At the DFT-HSE06 level, an O vacancy in amorphous In-Ga oxide (In:Ga = 2:1) (remark: a learned potential made the glass; not checked against measurements) shows a standard deviation over sites of the lowest single-hop barrier (charge +2, the vacancy moves) of 0.36 eV.

According to optB88-vdW//rev-vdW-DF2, SiH<sub>2</sub>OC(CF<sub>3</sub>)(CHC(CF<sub>3</sub>)(O))* → hfac* + SiH<sub>2</sub>* on Rh(211) (hfac: hexafluoroacetylacetonate) (remark: not checked against measurements) has a reaction energy (each species adsorbed separately) of -0.39 eV.